Calculated properties

When CaPdPtGe2(100) [P4/nmm] (slab thickness = 6.5 Å) is calculated with r2SCAN, the surface energy σ is 1.03 J m⁻².